DFT results

| Compound | System | Functional | Remark | Result |
|---|---|---|---|---|
| Sb atom occupying an Zr site in amorphous Ru₅₀Zr₅₀ | mean of the per-site values | PBEsol on r2SCAN geometries | not checked against measurements; a learned potential made the glass; only 1 site gave a value | substitution energy (against bulk Sb and bulk Zr) 0.59 eV |
| Ti substituted for one Ta atom 0.6 Å beneath the N-terminated (101̄1) surface of ε-TaN | - | RPBE on rescaled rev-vdW-DF2 geometries | the same calculation in rev-vdW-DF2 missed its lab check on pure metals | substitution energy (Ti taken from solid Ti, Ta returned to solid Ta) -1.24 eV; segregation energy (from the like site 3.7 Å deep, negative if this site is favored) -0.25 eV |
| Li atom occupying an Ru site in amorphous Ru₈₀P₂₀ | mean of the per-site values | PBEsol on r2SCAN geometries | not checked against measurements; a learned potential made the glass | substitution energy (against bulk Li and bulk Ru) 0.01 eV |
| substitutional S at a site 0.7 Å below the Mo(111) surface | S moves off-site on relaxation | BEEF-vdW on rescaled rev-vdW-DF2 geometries | the same calculation in rev-vdW-DF2 missed its lab check on pure metals | substitution energy (S taken from gaseous H2S minus H2, Mo returned to solid Mo) -1.30 eV; segregation energy (from the like site 5.2 Å deep, negative if this site is favored) -2.94 eV |
| Ir in place of one Zr atom 4.6 Å below the Si-terminated ZrSi2(021) surface | axes c < a < b | r2SCAN+rVV10 on rescaled rev-vdW-DF2 geometries | the same calculation in rev-vdW-DF2 missed its lab check on pure metals | substitution energy (Ir taken from solid Ir, Zr returned to solid Zr) 2.99 eV |
| substitutional Nb on the Si site 4.6 Å below the Si/Ti-terminated C54-TiSi₂(131) surface | indices refer to a cell with a < b < c | RPBE on rescaled rev-vdW-DF2 geometries | the same calculation in rev-vdW-DF2 missed its lab check on pure metals | substitution energy (Nb taken from solid Nb, Si returned to solid Si) 1.42 eV |
| stepped Ru(101̄5) with one Ru atom at a depth of 0.8 Å replaced by Rh | - | r2SCAN+rVV10 on rescaled rev-vdW-DF2 geometries | the same calculation in rev-vdW-DF2 missed its lab check on pure metals | substitution energy (Rh taken from solid Rh, Ru returned to solid Ru) -0.22 eV; segregation energy (from the like site 3.9 Å deep, negative if this site is favored) -0.20 eV |
| single Pd_Sc defect 2.6 Å beneath the Sc-terminated ScSi(010) surface | unit-cell axes c < a < b | RPBE on rescaled rev-vdW-DF2 geometries | the same calculation in rev-vdW-DF2 missed its lab check on pure metals | substitution energy (Pd taken from solid Pd, Sc returned to solid Sc) 1.36 eV; segregation energy (from the like site 4.8 Å deep, negative if this site is favored) -0.01 eV |
| Nb-substituted hexagonal MoSi₂(101̄1) (one Mo site, 2.4 Å below the Si-terminated surface) | - | rev-vdW-DF2 | this method missed its lab check on pure metals | substitution energy (Nb taken from solid Nb, Mo returned to solid Mo) 0.00 eV; segregation energy (from the like site 4.6 Å deep, negative if this site is favored) 0.19 eV |
| stepped Rh(211) with one Rh atom at a depth of 4.5 Å replaced by Zr | - | r2SCAN+rVV10 on rescaled rev-vdW-DF2 geometries | the same calculation in rev-vdW-DF2 missed its lab check on pure metals; the slab may have a lower magnetic state | substitution energy (Zr taken from solid Zr, Rh returned to solid Rh) -2.04 eV |
| K on Ta's site in amorphous Ta50Si20N30 | mean over sites | r²SCAN | not checked against measurements; a learned potential made the glass | substitution energy (against bulk K and bulk Ta) 3.78 eV |
| single In_Al defect 5.7 Å beneath the Al-terminated NiAl(100) surface | - | r2SCAN+rVV10 on rescaled rev-vdW-DF2 geometries | the same calculation in rev-vdW-DF2 missed its lab check on pure metals; the clean slab may be magnetic | substitution energy (In taken from gaseous InH3 minus 3/2 H2, Al returned to solid Al) -0.38 eV |
| Be atom occupying an Ti site in amorphous Ti₃₈B₂₅N₃₇ | mean of the per-site values | RPBE on r2SCAN geometries | not checked against measurements; a learned potential made the glass | substitution energy (against bulk Be and bulk Ti) 1.60 eV |
| substitutional Mo at the Ti site 0.4 Å below the Si/Ti-terminated TiSi(210) surface | unit-cell axes b < c < a | rev-vdW-DF2 | this method missed its lab check on pure metals | substitution energy (Mo taken from solid Mo, Ti returned to solid Ti) 0.74 eV; segregation energy (from the like site 5.1 Å deep, negative if this site is favored) -0.20 eV |
| single Rh-for-N substitution in the top atomic plane of a TiN(100) slab | Rh moves off-site on relaxation | rev-vdW-DF2 | this method missed its lab check on pure metals | substitution energy (Rh taken from solid Rh, N returned to gaseous NH3 minus 3/2 H2) 2.34 eV; segregation energy (from the like site 4.3 Å deep, negative if this site is favored) -3.93 eV |
| Be on Ta's site in amorphous TaC | mean over sites | RPBE on r2SCAN geometries | not checked against measurements; a learned potential made the glass | substitution energy (against bulk Be and bulk Ta) 2.07 eV |
| W atom occupying an Ti site in amorphous TiB₂ | mean of the per-site values | PBEsol on r2SCAN geometries | not checked against measurements; a learned potential made the glass | substitution energy (against bulk W and bulk Ti) 1.21 eV |
| RhAl(110) slab with one H atom substituted at the Al site 2.2 Å below its Al/Rh-terminated surface | H sitting off-center within the vacancy, E_f of the vacancy included | RPBE on rescaled rev-vdW-DF2 geometries | the same calculation in rev-vdW-DF2 missed its lab check on pure metals | substitution energy (H taken from gaseous ½ H2, Al returned to solid Al) 2.81 eV; segregation energy (from the like site 4.3 Å deep, negative if this site is favored) 0.01 eV |
| substitutional In at the Ti site 1.1 Å below the Si/Ti-terminated Ti₅Si₃(0001) surface | - | RPBE on rescaled rev-vdW-DF2 geometries | the same calculation in rev-vdW-DF2 missed its lab check on pure metals | substitution energy (In taken from gaseous InH3 minus 3/2 H2, Ti returned to solid Ti) 0.46 eV; segregation energy (from the like site 3.8 Å deep, negative if this site is favored) -0.46 eV |
| S in place of one Ni atom 1.6 Å below the Ni/Si-terminated NiSi(010) surface | axes b < a < c | BEEF-vdW on rescaled rev-vdW-DF2 geometries | the same calculation in rev-vdW-DF2 missed its lab check on pure metals; metastable, as the impurity lies over 1 eV lower away from the site | substitution energy (S taken from gaseous H2S minus H2, Ni returned to ferromagnetic solid Ni) 2.61 eV; segregation energy (from the like site 5.0 Å deep, negative if this site is favored) -0.73 eV |
| substitutional Pd at a site 2.1 Å below the Cu(111) surface | - | r2SCAN+rVV10 on rescaled rev-vdW-DF2 geometries | the same calculation in rev-vdW-DF2 missed its lab check on pure metals | substitution energy (Pd taken from solid Pd, Cu returned to solid Cu) -0.33 eV; segregation energy (from the like site 4.1 Å deep, negative if this site is favored) 0.09 eV |
| Pd in place of one Rh atom 3.3 Å below the Si-terminated MnP-type RhSi(011) surface | axes b < a < c | RPBE on rescaled rev-vdW-DF2 geometries | the same calculation in rev-vdW-DF2 missed its lab check on pure metals | substitution energy (Pd taken from solid Pd, Rh returned to solid Rh) 0.42 eV |
| substitutional Nb at a site 3.1 Å below the W(100) surface | - | r2SCAN+rVV10 on rescaled rev-vdW-DF2 geometries | the same calculation in rev-vdW-DF2 missed its lab check on pure metals | substitution energy (Nb taken from solid Nb, W returned to solid W) -0.34 eV; segregation energy (from the like site 4.6 Å deep, negative if this site is favored) -0.15 eV |
| Ir in place of one Al atom 4.7 Å below the Al-terminated θ-CuAl2(001) surface | - | RPBE on rescaled rev-vdW-DF2 geometries | the same calculation in rev-vdW-DF2 missed its lab check on pure metals | substitution energy (Ir taken from solid Ir, Al returned to solid Al) -0.60 eV |